DFT results

Sr2Cu2O5 (Pbam) by HSE06 => calculated E_gap 0.46 eV
Zn3PBr2Cl (Pm, monoclinic) by HSEsol => ΔEf -0.83 eV atom⁻¹
Al2GaInO6 (C2/c, monoclinic) by HSE06 => calculated direct band gap 3.56 eV, calculated electronic band gap Eg with SOC included 3.56 eV, D_calc 4.79 g cm⁻³, ΔE vs. competing phases 98 meV atom⁻¹
Mg4NaP3 (R-3m, rhombohedral) by AMSET without the carriers' screening of phonons (r²SCAN's bands fitted to HSE06's, with spin-orbit coupling) => AMSET electron drift mobility at T = 900 K 11 cm²/(V s), peak n-type thermoelectric power factor S²σ at 900 K from AMSET 15.2 μW/(cm K²), AMSET-predicted Seebeck coefficient α at 900 K for 10¹⁹ cm⁻³ electron doping -462 μV/K, ZT at optimal n-type doping (T = 900 K, assumed κL) 0.85, AMSET-calculated n-type mobility at 900 K along the axis with the second-highest mobility 16 cm²/(V s), electron POP scattering rate at 900 K (undoped crystal) 351.7 per ps
Ba3SrNb2O9 (P-3m1) by r²SCAN, of the electrons alone, at long wavelengths => birefringence 0.082, refractive index n 2.057
La2Ba2O5 (P21/c, monoclinic), (001)-oriented surface by r²SCAN => surface energy σ 0.77 J/m2
Au2SnSeS2 (Cmc21) by HSE06+D3 => volume 24.7 Å^3/atom
KSrYWO6 (F-43m) by r²SCAN => ΔEf -2.96 eV atom⁻¹
OsCoMn6 (Cmmm, orthorhombic), (311)-oriented surface by r²SCAN => work function 4.05 eV
Ni4ScAs2 (P42/mnm, tetragonal), (211)-oriented surface, without spin polarization by r²SCAN => surface energy σ 1.47 J/m2
GeTeS (P21/c) by r²SCAN+D4 => D_calc 4.40 g cm⁻³, ΔE vs. competing phases 6 meV atom⁻¹ [expt.: GeTeS (β): density = 4.7 g/cm³ (after shock compression)]
Cu6TaNbSe8 (F-43m) by Boltzmann equation in r²SCAN => fraction of the phonon thermal conductivity carried by interband tunneling at 300 K (r2SCAN BTE) 2.12 %, κL anisotropy (max/min) at 300 K from the r²SCAN phonon BTE 1.00, lattice thermal conductivity along the least conductive direction at 300 K (BTE, r2SCAN) 5.76 W/(m K), mean relative phonon linewidth at 300 K (r2SCAN) 1.9 %, average lattice thermal conductivity at 300 K (r2SCAN) 5.76 W/(m K)